Relaxed structures from a DFT study of an ordered monolayer of the carboxylic acid C12H25NO2 (R-COOH → RCOO* + ½ H2, R = 11-aminoundecyl) on bare Ag(111)

They can include metastable forms, forms that only their symmetry keeps from distorting, and reference structures, such as a clean host or a free molecule. Many lattices were held, and may come from another functional. Learned potentials proposed many of the starting structures, and made any amorphous part.

A slab (20 Ag, 24 C, 48 H, 2 N and 4 O atoms), relaxed in rev-vdW-DF2 with the first 10 atoms held:
98
Lattice="-7.2064 2.4964 0 0 -4.9927 0 0 0 42" pbc="T T F"
Ag -2.882 -3.328 1
Ag 0 -3.328 1
Ag -4.324 -0.832 1
Ag -1.441 -0.832 1
Ag -5.765 1.664 1
Ag -1.441 -4.161 3.354
Ag -5.765 -1.664 3.354
Ag -2.883 -1.664 3.354
Ag 0 -1.664 3.354
Ag -4.324 0.832 3.354
Ag -4.331 -2.531 5.71
Ag -1.472 -2.509 5.739
Ag -5.773 -0.052 5.7
Ag -2.902 -0.016 5.741
Ag -0.021 -0.042 5.696
Ag -0.023 -3.372 7.99
Ag -5.802 1.588 7.976
Ag -2.936 -3.359 8.117
Ag -4.359 -0.883 8.066
Ag -1.459 -0.858 8.101
O -3.876 -2.034 10.059
O -1.973 0.272 10.08
O -0.142 -3.377 10.189
O -5.637 1.528 10.178
C -1.155 -3.95 10.697
C -4.822 -2.641 10.687
C -1.443 -3.613 12.148
H -1.974 -2.641 12.1
H -5.5 -1.308 12.144
C -5.004 -2.298 12.156
H -3.224 0.188 12.394
H -6.792 1.517 12.42
H -0.483 -3.405 12.649
H -4.014 -2.136 12.61
H -1.745 -0.611 12.925
C -2.271 0.362 12.922
H -5.32 0.711 12.945
C -5.836 1.688 12.946
H -3.067 -3.217 14.352
C -6.086 -2.862 14.387
H -6.631 -1.898 14.386
C -2.517 0.815 14.361
H -0.627 -1.602 14.716
H -4.256 -0.419 14.723
H -1.548 -3.959 14.85
H -5.121 -2.658 14.888
H -2.733 -1.152 15.233
C -3.288 -0.195 15.208
H -6.317 0.153 15.232
C -6.87 1.111 15.214
H -0.48 0.028 16.632
C -3.533 0.284 16.639
H -4.092 1.239 16.612
C -7.127 1.57 16.649
H -1.649 -2.178 17.01
H -5.263 -0.957 17.019
H -2.564 0.518 17.12
H -6.162 1.798 17.139
H -0.121 -2.895 17.524
C -0.684 -1.943 17.497
H -3.735 -1.676 17.533
C -4.295 -0.721 17.501
C -0.936 -1.465 18.927
H -1.493 -0.509 18.897
C -4.542 -0.232 18.927
H -5.098 0.724 18.893
H -2.677 -2.69 19.311
H -6.284 -1.453 19.319
H -3.574 0.002 19.409
H -7.175 1.263 19.412
H -1.155 -3.429 19.809
C -1.704 -2.468 19.787
H -4.761 -2.192 19.817
C -5.309 -1.231 19.793
C -1.933 -1.989 21.22
H -2.469 -1.021 21.198
C -5.536 -0.746 21.224
H -6.071 0.222 21.2
H -0.108 -4.408 21.628
H -3.711 -3.156 21.619
H -0.958 -1.783 21.701
H -4.561 -0.54 21.703
H -2.211 -3.968 22.067
C -2.717 -2.985 22.073
H -5.814 -2.722 22.078
C -6.32 -1.739 22.081
C -2.894 -2.533 23.519
H -3.366 -1.528 23.537
C -6.496 -1.28 23.524
H -6.958 -0.27 23.537
H -1.902 -2.412 23.987
H -5.503 -1.167 23.994
H -1.021 0.183 23.993
H -4.616 1.413 23.989
N -0.041 -4.782 24.298
N -3.635 -3.548 24.29
H -0.065 -4.52 25.286
H -3.66 -3.29 25.28

A slab (20 Ag, 24 C, 48 H, 2 N and 4 O atoms), relaxed in rev-vdW-DF2 with the first 10 atoms held:
98
Lattice="-7.2064 2.4964 0 0 -4.9927 0 0 0 42" pbc="T T F"
Ag -2.882 -3.328 1
Ag 0 -3.328 1
Ag -4.324 -0.832 1
Ag -1.441 -0.832 1
Ag -5.765 1.664 1
Ag -1.441 -4.161 3.354
Ag -5.765 -1.664 3.354
Ag -2.883 -1.664 3.354
Ag 0 -1.664 3.354
Ag -4.324 0.832 3.354
Ag -4.325 -2.525 5.721
Ag -1.467 -2.542 5.72
Ag -0.023 -0.061 5.715
Ag -5.772 -0.047 5.696
Ag -2.881 -0.034 5.74
Ag -7.201 -0.896 7.982
Ag -5.771 1.638 7.995
Ag -2.9 -3.401 8.112
Ag -4.327 -0.889 8.063
Ag -1.435 -0.916 8.113
O -1.94 -2.084 10.089
O -3.849 0.228 10.057
O -0.129 -3.457 10.176
O -5.631 1.627 10.198
C -1.131 -2.873 10.694
C -4.802 0.811 10.697
H -1.952 -4.196 12.082
C -1.417 -3.227 12.143
H -5.47 -0.547 12.138
C -4.975 0.444 12.161
H -3.191 -2.032 12.418
H -6.761 1.615 12.457
H -0.455 -3.446 12.635
H -3.981 0.275 12.606
C -2.235 -2.216 12.937
H -1.706 -1.245 12.95
H -5.286 -2.576 12.982
C -5.802 1.439 12.973
H -3.029 -3.646 14.356
C -2.473 -2.688 14.373
H -6.593 0.016 14.402
C -6.041 0.976 14.411
H -4.194 -1.435 14.759
H -0.563 -0.264 14.765
H -1.501 -2.918 14.851
H -5.073 0.757 14.9
C -3.228 -1.682 15.24
H -6.239 -2.051 15.287
H -2.659 -0.734 15.279
C -6.807 1.993 15.258
H -4.065 -3.116 16.627
C -3.48 -2.177 16.665
H -0.449 -1.915 16.663
C -7.07 1.52 16.688
H -2.516 -2.445 17.136
H -5.163 -0.879 17.062
H -1.545 0.336 17.062
H -6.108 1.26 17.17
C -4.207 -1.161 17.544
H -7.199 -1.513 17.599
H -3.611 -0.23 17.598
C -0.592 0.054 17.551
H -5.104 -2.581 18.911
H -1.5 -1.348 18.928
C -4.484 -1.665 18.961
C -0.876 -0.435 18.972
H -2.499 -4.052 19.362
H -3.533 -1.973 19.435
H -6.113 -0.303 19.363
H -7.134 1.752 19.45
C -5.175 -0.631 19.849
C -1.563 -4.383 19.851
H -0.923 -3.482 19.915
H -4.541 0.274 19.917
H -6.156 -2.013 21.194
H -2.553 -0.761 21.202
C -5.481 -1.139 21.258
C -1.875 0.111 21.263
H -3.424 -3.419 21.681
H -4.554 -1.512 21.731
H -0.95 -0.261 21.741
H -7.04 0.304 21.698
C -2.501 -3.806 22.15
H -1.812 -2.943 22.228
C -6.105 -0.07 22.153
H -5.424 0.801 22.214
H -7.17 -1.345 23.542
H -3.574 -0.118 23.501
C -6.396 -0.559 23.568
C -2.825 0.691 23.555
H -5.483 -1.038 23.98
H -1.911 0.242 23.998
N -3.39 -3.203 24.363
H -2.701 -2.443 24.416
N -6.898 0.56 24.39
H -6.192 1.307 24.393
H -3.549 -3.516 25.325
H -7.012 0.266 25.364

A slab (12 Ag, 12 C, 24 H, 1 N and 2 O atoms), relaxed in rev-vdW-DF2 with the first 6 atoms held:
51
Lattice="-4.3238 2.4964 0 0 -4.9927 0 0 0 42" pbc="T T F"
Ag 0 -3.328 1
Ag -1.441 -0.832 1
Ag -2.882 1.664 1
Ag -2.883 -1.664 3.354
Ag 0 -1.664 3.354
Ag -1.441 0.832 3.354
Ag -1.445 -2.484 5.742
Ag -2.889 0.002 5.74
Ag -4.309 2.485 5.726
Ag -1.446 -0.863 8.075
Ag -4.292 -0.822 8.052
Ag -2.883 1.661 8.094
O -0.767 0.377 9.93
O -2.544 -3.277 10.35
C -1.522 -3.924 10.715
H -0.069 -0.769 12.081
C -1.089 -3.871 12.168
H -0.174 -3.248 12.188
H -1.859 -3.342 12.752
H -1.692 -0.864 12.799
C -0.768 -0.254 12.762
H -3.559 -2.023 14.094
H -3.482 0.442 14.139
C -0.158 -0.136 14.158
H -0.842 0.43 14.821
C -4.15 1.019 14.807
H -0.75 -2.082 14.904
H -2.564 -3.229 16.076
H -2.503 -0.763 16.167
C -3.49 1.163 16.178
C -3.153 -0.171 16.84
H -4.152 1.748 16.846
H -4.081 -0.766 16.959
H -1.541 0.572 18.078
H -1.497 -1.952 18.189
C -2.471 -0.02 18.199
C -2.137 -1.353 18.865
H -3.118 0.575 18.872
H -3.068 -1.94 18.992
H -0.505 -0.63 20.083
H -0.5 -3.15 20.219
C -1.444 -1.202 20.219
C -1.136 -2.538 20.89
H -2.07 -0.587 20.894
H -2.07 -3.114 21.03
H -3.816 0.663 22.104
C -0.445 -2.393 22.241
H -3.988 -1.805 22.277
N -0.26 -3.711 22.866
H -1.072 -1.779 22.911
H -4.098 -1.122 23.762

A slab (12 Ag, 12 C, 24 H, 1 N and 2 O atoms), relaxed in rev-vdW-DF2 with the first 6 atoms held:
51
Lattice="-4.3238 2.4964 0 0 -4.9927 0 0 0 42" pbc="T T F"
Ag 0 -3.328 1
Ag -1.441 -0.832 1
Ag -2.882 1.664 1
Ag -2.883 -1.664 3.354
Ag 0 -1.664 3.354
Ag -1.441 0.832 3.354
Ag -4.307 -2.5 5.725
Ag -1.433 -2.521 5.74
Ag -2.89 0.014 5.741
Ag -1.426 -0.842 8.015
Ag -0.01 -3.354 8.082
Ag -2.892 1.643 8.127
O -3.82 -0.879 10.224
O -2.614 -2.811 10.28
C -3.052 -1.726 10.788
H -1.566 -0.907 12.039
C -2.565 -1.368 12.189
H -3.663 0.471 12.276
H -2.388 -2.3 12.753
C -3.48 -0.399 12.93
H -0.143 -3.371 13.086
H -1.941 0.564 14.108
C -2.919 0.069 14.271
H -4.085 1.887 14.314
H -2.71 -0.8 14.926
C -3.866 1.033 14.983
H -0.516 -1.967 15.148
H -2.371 -2.921 16.154
H -0.208 -4.123 16.323
C -3.341 1.561 16.317
C -4.309 -2.472 17.004
H -3.121 0.711 16.992
H -0.953 -0.489 17.169
H -2.825 -1.413 18.169
H -0.667 -2.625 18.328
C -3.792 -1.928 18.335
C -0.441 -3.463 19.014
H -3.569 -2.772 19.016
H -1.407 -3.978 19.184
H -3.283 0.109 20.162
H -1.134 -1.113 20.316
C -4.246 -0.408 20.34
C -0.893 -1.937 21.015
H -4.012 -1.241 21.03
H -1.853 -2.449 21.222
H -3.689 1.625 22.104
C -0.346 -1.34 22.317
H -1.547 0.337 22.292
H -0.151 -2.147 23.044
N -1.192 -0.341 22.974
H -2.01 -0.781 23.402

A slab (12 Ag, 12 C, 24 H, 1 N and 2 O atoms), relaxed in rev-vdW-DF2 with the first 6 atoms held:
51
Lattice="-4.3238 2.4964 0 0 -4.9927 0 0 0 42" pbc="T T F"
Ag 0 -3.328 1
Ag -1.441 -0.832 1
Ag -2.882 1.664 1
Ag -2.883 -1.664 3.354
Ag 0 -1.664 3.354
Ag -1.441 0.832 3.354
Ag -0.004 -4.982 5.724
Ag -1.452 -2.497 5.728
Ag -2.875 -0.011 5.758
Ag -2.859 -3.303 8.057
Ag -0.021 -3.335 8.057
Ag -1.46 -0.82 8.111
O -4.272 1.649 9.979
O -0.35 -3.053 10.297
C -4.241 0.571 10.681
H -2.665 -2.423 11.898
H -2.637 0.058 11.933
C -3.583 0.626 12.049
C -3.287 -2.985 12.616
H -4.227 -2.41 12.715
H -4.202 0.026 12.739
H -1.651 -3.684 13.844
H -1.61 -1.16 13.933
C -2.582 -3.095 13.969
C -2.243 -1.756 14.618
H -3.212 1.309 14.665
H -3.171 -1.167 14.758
H -0.605 -2.498 15.824
H -0.552 0.021 15.949
C -1.533 -1.908 15.964
H -2.166 -2.507 16.647
C -1.186 -0.579 16.63
H -2.113 0.011 16.775
H -3.871 1.167 17.827
H -3.835 -1.303 17.973
C -0.476 -0.744 17.973
C -0.136 -4.412 18.652
H -1.107 -1.351 18.651
H -1.068 -3.831 18.803
H -2.798 -2.636 19.833
C -3.742 -2.08 19.992
H -2.824 -0.12 20.003
C -3.442 -0.748 20.675
H -0.026 -0.215 20.667
H -0.059 -2.683 20.834
H -1.77 -1.436 21.862
C -2.732 -0.896 22.016
H -1.978 1.022 22.068
H -3.339 -1.529 22.687
N -2.564 0.418 22.653
H -2.076 0.325 23.547

A slab (28 Ag, 24 C, 48 H, 2 N and 4 O atoms), relaxed in rev-vdW-DF2 with the first 14 atoms held:
106
Lattice="-5.7651 -4.9927 0 1.4413 -7.4891 0 0 0 42" pbc="T T F"
Ag -4.324 -10.818 1
Ag -2.882 -8.321 1
Ag 0 -8.321 1
Ag -4.324 -5.825 1
Ag -1.441 -5.825 1
Ag -2.882 -3.328 1
Ag 0 -3.328 1
Ag -4.324 -9.153 3.354
Ag -1.441 -9.153 3.354
Ag -2.883 -6.657 3.354
Ag 0 -6.657 3.354
Ag -4.324 -4.161 3.354
Ag -1.441 -4.161 3.354
Ag 0 -1.664 3.354
Ag -2.917 -9.942 5.739
Ag -4.34 -7.457 5.74
Ag -1.462 -7.489 5.717
Ag 1.414 -7.477 5.715
Ag -2.926 -4.984 5.703
Ag -0.021 -4.992 5.704
Ag -1.464 -2.487 5.69
Ag -0.053 -8.365 8.031
Ag -1.464 -5.809 7.983
Ag -2.919 -3.314 8.023
Ag -0.04 -3.332 8.033
Ag -4.354 -10.782 8.065
Ag -4.387 -5.807 8.101
Ag -2.933 -8.289 8.165
O -5.216 -4.564 10.028
O -1.599 -5.783 10.166
O 0.185 -8.417 10.267
O -3.259 -7.338 10.263
C 1.028 -7.583 10.714
C -2.53 -6.418 10.767
H 0.357 -5.113 11.661
H -3.286 -3.954 11.716
H -3.7 -10.312 12.056
H -1.589 -4.193 12.119
C 0.898 -7.146 12.161
C -2.781 -5.996 12.208
C 1.048 -5.631 12.349
C -2.611 -4.485 12.413
H -0.075 -7.502 12.535
H -3.783 -6.345 12.501
H -5.531 -5.177 12.743
H -2.061 -6.549 12.842
H -1.848 -9.459 13.33
H 0.343 -3.142 13.313
H -3.753 -8.444 13.79
C 0.758 -5.21 13.789
C -2.884 -4.033 13.846
H -1.617 -2.28 13.794
C -4.8 -8.708 14.028
H -0.279 -5.486 14.055
H -3.92 -4.294 14.135
C -2.663 -2.533 14.05
H -4.36 -10.774 14.483
H -2.232 -4.594 14.544
H -1.888 -7.48 14.993
H -5.482 -6.194 15
C -1.527 -9.558 15.475
C -5.123 -8.275 15.458
H -0.226 -7.827 15.472
H -3.823 -6.548 15.484
H -2.577 -9.799 15.724
C -1.279 -8.068 15.709
C -4.878 -6.79 15.713
H -0.41 -3.53 15.691
H -4.513 -8.87 16.166
H -2.352 -2.652 16.187
H -4.101 -11.758 16.649
H -1.942 -5.535 16.636
C -1.598 -7.611 17.133
C -5.201 -6.346 17.14
H -0.284 -5.889 17.116
H -3.886 -4.627 17.131
H -2.656 -7.837 17.363
C -1.339 -6.121 17.356
C -4.941 -4.858 17.369
H -0.494 -1.581 17.366
H -1.003 -8.201 17.857
H -4.607 -6.941 17.861
H -4.181 -9.809 18.243
H -2.021 -3.579 18.232
H -2.514 -10.136 18.727
H -0.353 -3.908 18.714
C -3.813 -11.871 18.788
C -1.653 -5.643 18.775
C -3.567 -10.374 18.968
H 0.9 -7.119 19.03
H -2.705 -5.883 19.016
C -1.406 -4.146 18.955
H -1.038 -6.215 19.498
H -4.639 -4.954 19.511
H -2.702 -8.185 20.172
H -0.522 -1.97 20.175
C -3.873 -9.858 20.368
N -3.673 -8.4 20.427
C -1.71 -3.632 20.357
N -1.497 -2.176 20.419
H 0.839 -5.08 20.621
H -2.766 -3.837 20.607
H -3.253 -10.416 21.104
H -1.097 -4.197 21.092
H -3.808 -8.055 21.381
H -1.639 -1.831 21.373

A slab (28 Ag, 24 C, 48 H, 2 N and 4 O atoms), relaxed in rev-vdW-DF2 with the first 14 atoms held:
106
Lattice="-10.089 -2.4964 0 0 -4.9927 0 0 0 42" pbc="T T F"
Ag -7.206 -5.825 1
Ag -4.324 -5.825 1
Ag -8.648 -3.328 1
Ag -5.765 -3.328 1
Ag -2.882 -3.328 1
Ag 0 -3.328 1
Ag -1.441 -0.832 1
Ag -8.648 -6.657 3.354
Ag -7.206 -4.161 3.354
Ag -4.324 -4.161 3.354
Ag -1.441 -4.161 3.354
Ag -5.765 -1.664 3.354
Ag -2.883 -1.664 3.354
Ag 0 -1.664 3.354
Ag -5.814 -4.996 5.7
Ag -2.899 -5.007 5.704
Ag -7.232 -2.486 5.743
Ag -4.358 -2.517 5.692
Ag -0.038 -0.016 5.716
Ag -8.68 -5.015 5.775
Ag -1.452 -2.518 5.751
Ag -4.363 -5.851 7.974
Ag -8.681 -3.332 8.034
Ag -5.834 -3.292 8.046
Ag -2.945 -3.358 8.07
Ag -0.076 -3.362 8.142
Ag -1.55 -0.862 8.079
Ag -7.241 -5.777 8.163
O -9.495 -7.213 10.031
O -4.977 -3.819 10.059
O -6.421 -5.56 10.304
O -1.16 -1.143 10.293
C -5.414 -4.867 10.661
C -0.041 -0.658 10.655
H -9.109 -4.782 11.502
H -2.752 -4.354 11.46
H -7.511 -2.851 11.64
H -4.269 -1.374 11.596
C -4.626 -5.354 11.867
C -9.451 -3.786 11.856
C -3.456 -4.476 12.302
C -8.275 -3.001 12.424
H -3.818 -3.464 12.555
H -0.133 -1.494 12.618
H -8.608 -6.978 12.709
H -5.342 -5.51 12.693
H -0.818 -4.092 13.197
H -2.353 -1.091 13.229
H -7.344 -4.719 13.349
H -5.701 -2.817 13.416
C -2.726 -5.077 13.503
C -7.659 -3.697 13.636
C -1.561 -4.225 14.008
H -1.927 -3.208 14.249
C -6.468 -2.931 14.206
H -3.443 -5.234 14.332
H -8.426 -3.827 14.425
H -6.788 -1.901 14.465
H -9.04 -6.382 14.989
H -0.531 -0.854 15.003
C -0.887 -4.825 15.242
H -5.515 -4.61 15.183
H -3.885 -2.689 15.189
C -5.84 -3.581 15.435
C -9.807 -6.496 15.779
H -1.642 -4.952 16.042
H -0.067 -2.974 16.012
C -4.651 -2.792 15.981
H -6.605 -3.692 16.228
H -4.978 -1.76 16.218
H -7.217 -6.205 16.768
H -8.834 -3.145 16.797
C -9.167 -7.106 17.027
H -3.684 -4.444 16.988
H -2.067 -2.511 16.968
C -4.018 -3.414 17.224
C -7.983 -6.301 17.561
H -9.932 -7.207 17.82
H -8.315 -5.267 17.783
C -2.836 -2.608 17.759
H -4.782 -3.518 18.017
H -3.171 -1.574 17.975
H -5.398 -6.01 18.526
H -7.01 -2.943 18.588
H -0.248 -2.318 18.749
H -1.864 -4.238 18.793
C -7.345 -1.912 18.813
C -2.203 -3.207 19.015
C -6.161 -6.085 19.326
H -6.48 -5.046 19.535
C -1.026 -2.384 19.535
H -8.108 -2.008 19.61
H -1.347 -1.343 19.73
H -2.971 -3.303 19.806
H -3.659 -5.802 20.285
H -5.223 -2.721 20.402
H -8.619 -4.624 20.563
H -0.12 -4.007 20.647
C -5.512 -1.663 20.582
C -0.407 -2.946 20.81
N -4.388 -5.802 21.005
N -9.38 -4.588 21.249
H -6.253 -1.677 21.402
H -1.166 -2.948 21.613
H -3.953 -1.181 21.853
H -8.99 -4.931 22.13

A slab (28 Ag, 24 C, 48 H, 2 N and 4 O atoms), relaxed in rev-vdW-DF2 with the first 14 atoms held:
106
Lattice="-10.089 -2.4964 0 0 -4.9927 0 0 0 42" pbc="T T F"
Ag -7.206 -5.825 1
Ag -4.324 -5.825 1
Ag -8.648 -3.328 1
Ag -5.765 -3.328 1
Ag -2.882 -3.328 1
Ag 0 -3.328 1
Ag -1.441 -0.832 1
Ag -8.648 -6.657 3.354
Ag -7.206 -4.161 3.354
Ag -4.324 -4.161 3.354
Ag -1.441 -4.161 3.354
Ag -5.765 -1.664 3.354
Ag -2.883 -1.664 3.354
Ag 0 -1.664 3.354
Ag -8.68 -4.997 5.741
Ag -5.815 -5.016 5.72
Ag -2.913 -5.004 5.701
Ag -7.244 -2.503 5.718
Ag -4.343 -2.524 5.734
Ag -1.476 -2.513 5.714
Ag -0.027 -0.021 5.758
Ag -5.752 -3.356 8.038
Ag -1.505 -0.865 8.032
Ag -7.257 -5.803 8.073
Ag -4.374 -5.844 8.061
Ag -8.702 -3.303 8.134
Ag -2.956 -3.347 8.09
Ag -0.005 -3.303 8.075
O -1.533 -3.355 9.92
O -7.156 -3.326 9.945
O -2.211 -5.483 10.269
O -7.615 -6.147 10.362
C -1.541 -4.459 10.598
C -7.001 -2.233 10.615
H -4.914 -4.063 11.267
H -5.144 -1.56 11.347
H -9.726 -3.84 11.381
H -9.902 -6.297 11.635
C -5.955 -2.22 11.719
C -0.659 -4.481 11.828
C -5.384 -3.57 12.139
C -0.161 -0.873 12.235
H -6.208 -4.234 12.455
H -1.022 -1.527 12.462
H -6.386 -1.681 12.581
H -1.24 -4.022 12.651
H -3.512 -2.799 12.908
H -3.336 -5.309 13.005
H -8.278 -5.145 13.082
H -8.45 -2.627 13.166
C -4.36 -3.416 13.267
C -9.305 -3.276 13.431
C -3.836 -4.744 13.815
C -8.777 -4.622 13.921
H -4.693 -5.368 14.136
H -4.817 -2.842 14.099
H -9.628 -5.265 14.22
H -9.819 -2.762 14.267
H -2.023 -3.933 14.693
H -6.825 -6.394 14.848
H -6.941 -3.869 14.784
H -1.846 -1.463 14.752
C -2.878 -4.57 14.996
C -7.809 -4.481 15.096
C -2.35 -0.896 15.56
C -7.312 -5.812 15.655
H -3.39 -4.007 15.801
H -8.301 -3.909 15.907
H -3.204 -1.524 15.879
H -8.178 -6.423 15.978
H -0.539 -5.066 16.42
H -5.471 -5.043 16.487
H -0.324 -2.585 16.455
H -5.355 -2.569 16.574
C -1.385 -0.718 16.733
C -6.335 -5.65 16.819
C -0.84 -2.041 17.269
C -5.833 -1.985 17.386
H -1.89 -5.166 17.555
H -6.819 -5.065 17.625
H -1.685 -2.689 17.572
H -6.693 -2.588 17.736
H -8.881 -6.227 18.18
H -9.123 -3.728 18.158
H -3.756 -3.66 18.209
H -4.015 -1.154 18.223
C -9.973 -4.374 18.453
C -4.845 -1.814 18.54
C -9.446 -5.709 18.977
C -4.272 -3.139 19.037
H -0.213 -3.867 19.231
H -0.411 -1.335 19.264
H -5.362 -6.293 19.373
H -5.101 -3.802 19.353
H -2.496 -2.261 19.897
H -7.707 -4.879 19.965
C -8.544 -5.564 20.197
C -3.292 -2.969 20.192
N -2.651 -4.25 20.532
N -7.974 -6.866 20.579
H -3.359 -4.957 20.749
H -8.718 -2.567 20.699
H -9.13 -5.083 21.015
H -3.83 -2.505 21.05
H -2.063 -4.152 21.363
H -7.476 -6.802 21.47
